First-principles data

Calculations on gaseous Ge(OH)(Me-amd) (name: (N,N'-dimethylacetamidinato)(hydroxo)germanium) with binary-encounter-Bethe (BEB) theory on Hartree-Fock orbitals with an ωB97M-V threshold (remark: not checked against measurements) yield a maximum of the total ionization cross section σ_ion(E) for electron collisions of 18.7 Å² and an electron impact energy at maximum σ_ion of 76 eV.
With binary-encounter-Bethe (BEB) theory on Hartree-Fock orbitals with an ωB97M-V threshold, we obtain for gaseous HtBu-amd (name: N,N'-di-tert-butylacetamidine) a maximum of the total ionization cross section σ_ion(E) for electron collisions of 29.9 Å².
Calculations on gaseous Sc(SH)2 (name: bis(sulfanyl)scandium) with binary-encounter-Bethe (BEB) theory on Hartree-Fock orbitals with an ωB97M-V threshold (remark: not checked against measurements; Hartree-Fock's electronic state may differ from DFT's) yield a maximum of the total ionization cross section σ_ion(E) for electron collisions of 12.4 Å² and an electron impact energy at maximum σ_ion of 60 eV.
With binary-encounter-Bethe (BEB) theory on Hartree-Fock orbitals with an ωB97M-V threshold, we obtain for gaseous ZnMe(Me-amd) (name: (N,N'-dimethylacetamidinato)(methyl)zinc) (remark: not checked against measurements) a maximum of the total ionization cross section σ_ion(E) for electron collisions of 19.8 Å² and an electron impact energy at maximum σ_ion of 79 eV.
With binary-encounter-Bethe (BEB) theory on Hartree-Fock orbitals with an ωB97M-V threshold, we obtain for gaseous SiH2(OtBu) (name: (tert-butoxo)dihydridosilicon) (remark: not checked against measurements) a maximum of the total ionization cross section σ_ion(E) for electron collisions of 15.5 Å² and an electron impact energy at maximum σ_ion of 75 eV.
With binary-encounter-Bethe (BEB) theory on Hartree-Fock orbitals with an ωB97M-V threshold, we obtain for gaseous InF3(SMe2) (name: (dimethyl sulfide)trifluoroindium) (remark: not checked against measurements) a maximum of the total ionization cross section σ_ion(E) for electron collisions of 14.1 Å² and an electron impact energy at maximum σ_ion of 96 eV.
With binary-encounter-Bethe (BEB) theory on Hartree-Fock orbitals with an ωB97M-V threshold, we obtain for gaseous Fe(CO)3(CNMe) (name: tricarbonyl(methyl isocyanide)iron) (remark: not checked against measurements; Hartree-Fock's electronic state may differ from DFT's; a ground state's spin is unsure) a maximum of the total ionization cross section σ_ion(E) for electron collisions of 16.4 Å² and an electron impact energy at maximum σ_ion of 95 eV.
Calculations on gaseous S2Cl2 (name: disulfur dichloride) with binary-encounter-Bethe (BEB) theory on Hartree-Fock orbitals with an ωB97M-V threshold yield a maximum of the total ionization cross section σ_ion(E) for electron collisions of 12.6 Å².
With binary-encounter-Bethe (BEB) theory on Hartree-Fock orbitals with an ωB97M-V threshold, we obtain for gaseous AlMe2(CF3) (name: dimethyl(trifluoromethyl)aluminium) (remark: not checked against measurements) a maximum of the total ionization cross section σ_ion(E) for electron collisions of 12.4 Å² and an electron impact energy at maximum σ_ion of 88 eV.
Calculations on gaseous GeF2(NH2) (name: amidodifluorogermanium) with binary-encounter-Bethe (BEB) theory on Hartree-Fock orbitals with an ωB97M-V threshold (remark: not checked against measurements) yield a maximum of the total ionization cross section σ_ion(E) for electron collisions of 6.82 Å² and an electron impact energy at maximum σ_ion of 96 eV.
Calculations on gaseous Nb(NMe2)3 (name: tris(dimethylamido)niobium) with binary-encounter-Bethe (BEB) theory on Hartree-Fock orbitals with an ωB97M-V threshold (remark: not checked against measurements; Hartree-Fock's electronic state may differ from DFT's) yield a maximum of the total ionization cross section σ_ion(E) for electron collisions of 28.8 Å² and an electron impact energy at maximum σ_ion of 74 eV.
Calculations on gaseous Sb(OEt) (name: ethoxoantimony) with binary-encounter-Bethe (BEB) theory on Hartree-Fock orbitals with an ωB97M-V threshold (remark: not checked against measurements) yield a maximum of the total ionization cross section σ_ion(E) for electron collisions of 11.3 Å² and an electron impact energy at maximum σ_ion of 69 eV.
With binary-encounter-Bethe (BEB) theory on Hartree-Fock orbitals with an ωB97M-V threshold, we obtain for gaseous Zr(NMe2)2 (name: bis(dimethylamido)zirconium) (remark: not checked against measurements; its ionization threshold is unsure; Hartree-Fock's electronic state may differ from DFT's; a ground state's spin is unsure; spin-contaminated) a maximum of the total ionization cross section σ_ion(E) for electron collisions of 21.1 Å² and an electron impact energy at maximum σ_ion of 70 eV.
Calculations on gaseous Ir(acac)2 (name: bis(acetylacetonato)iridium) with binary-encounter-Bethe (BEB) theory on Hartree-Fock orbitals with an ωB97M-V threshold (remark: not checked against measurements; Hartree-Fock's electronic state may differ from DFT's) yield a maximum of the total ionization cross section σ_ion(E) for electron collisions of 33.9 Å² and an electron impact energy at maximum σ_ion of 82 eV.
With binary-encounter-Bethe (BEB) theory on Hartree-Fock orbitals with an ωB97M-V threshold, we obtain for gaseous SeMe (name: methylselenium) (remark: not checked against measurements) a maximum of the total ionization cross section σ_ion(E) for electron collisions of 7.28 Å² and an electron impact energy at maximum σ_ion of 62 eV.
With binary-encounter-Bethe (BEB) theory on Hartree-Fock orbitals with an ωB97M-V threshold, we obtain for gaseous GeCl3(StBu) (name: (tert-butanethiolato)trichlorogermane) (remark: not checked against measurements) a maximum of the total ionization cross section σ_ion(E) for electron collisions of 25.0 Å² and an electron impact energy at maximum σ_ion of 72 eV.
With binary-encounter-Bethe (BEB) theory on Hartree-Fock orbitals with an ωB97M-V threshold, we obtain for gaseous MoBr(CO)3 (name: bromotricarbonylmolybdenum) (remark: not checked against measurements; Hartree-Fock's electronic state may differ from DFT's) a maximum of the total ionization cross section σ_ion(E) for electron collisions of 15.7 Å² and an electron impact energy at maximum σ_ion of 82 eV.
With binary-encounter-Bethe (BEB) theory on Hartree-Fock orbitals with an ωB97M-V threshold, we obtain for gaseous MnO3 (name: manganese trioxide) (remark: not checked against measurements; its ionization threshold is unsure; Hartree-Fock's electronic state may differ from DFT's) a maximum of the total ionization cross section σ_ion(E) for electron collisions of 6.04 Å² and an electron impact energy at maximum σ_ion of 114 eV.
With binary-encounter-Bethe (BEB) theory on Hartree-Fock orbitals with an ωB97M-V threshold, we obtain for gaseous TiCl3(acac) (name: (acetylacetonato)trichlorotitanium) (remark: not checked against measurements; Hartree-Fock's electronic state may differ from DFT's) a maximum of the total ionization cross section σ_ion(E) for electron collisions of 24.8 Å² and an electron impact energy at maximum σ_ion of 79 eV.
Calculations on gaseous SnH(SiH3) (name: hydrido(silyl)tin) with binary-encounter-Bethe (BEB) theory on Hartree-Fock orbitals with an ωB97M-V threshold (remark: not checked against measurements) yield a maximum of the total ionization cross section σ_ion(E) for electron collisions of 9.97 Å² and an electron impact energy at maximum σ_ion of 51 eV.
With binary-encounter-Bethe (BEB) theory on Hartree-Fock orbitals with an ωB97M-V threshold, we obtain for gaseous Mg(vinyl)2 (name: divinylmagnesium) (remark: not checked against measurements) a maximum of the total ionization cross section σ_ion(E) for electron collisions of 13.5 Å² and an electron impact energy at maximum σ_ion of 64 eV.
With binary-encounter-Bethe (BEB) theory on Hartree-Fock orbitals with an ωB97M-V threshold, we obtain for gaseous In(MeCp)Me (name: methyl(methylcyclopentadienyl)indium) (remark: not checked against measurements) a maximum of the total ionization cross section σ_ion(E) for electron collisions of 21.2 Å² and an electron impact energy at maximum σ_ion of 72 eV.
With binary-encounter-Bethe (BEB) theory on Hartree-Fock orbitals with an ωB97M-V threshold, we obtain for gaseous Mo(CO)2(CNMe) (name: dicarbonyl(methyl isocyanide)molybdenum) (remark: not checked against measurements; Hartree-Fock's electronic state may differ from DFT's) a maximum of the total ionization cross section σ_ion(E) for electron collisions of 18.6 Å² and an electron impact energy at maximum σ_ion of 77 eV.
Calculations on gaseous GeH2Et2 (name: diethylgermane) with binary-encounter-Bethe (BEB) theory on Hartree-Fock orbitals with an ωB97M-V threshold (remark: not checked against measurements) yield a maximum of the total ionization cross section σ_ion(E) for electron collisions of 15.2 Å² and an electron impact energy at maximum σ_ion of 70 eV.